First-principles data

## CaLa<sub>2</sub>Co<sub>2</sub>Si<sub>3</sub>O<sub>12</sub> (I4<sub>1</sub>/acd, no. 142), element: Co
PBEsol+U+V (U and V by linear response) results
maximum local magnetic moment (PBEsol+U+V): 2.65 μB

## CsFeGe<sub>2</sub>O<sub>6</sub> (I4<sub>1</sub>/a, no. 88), element: Fe
PBEsol+U+V (U and V by linear response) results
maximum local magnetic moment (PBEsol+U+V): 3.70 μB